We ran HSE06 on r2SCAN geometries on an O atom (bonded to 2 In, 1 Ga and 1 Zn; 2.52 Å from the defect) at an O vacancy (charge 0; the missing O was bonded to 2 In, 1 Ga and 1 Zn; nearest metals Zn at 1.5 Å, Ga at 1.6 Å, In at 2.3 Å, In at 2.6 Å and Zn at 3.8 Å) in InGaZnO4 in a low-density amorphous state at 5.53 g/cm³ (remark: such values missed their lab check; a learned potential made the glass) and found that its quadrupole coupling C_Q of ¹⁷O is 4.22 MHz.